First-principles data

MgZn2In2O6 (R3m), -1% biaxial strain in the (11-20) plane
functional: DFT-PBEsol
remark: doubtful
static relative permittivity: 13.3

rock salt PbTe
functional: r2SCAN+rVV10
calculated VBM–CBM gap: 1.03 eV
expt.: band gap = 0.31 eV (rock salt, 300 K)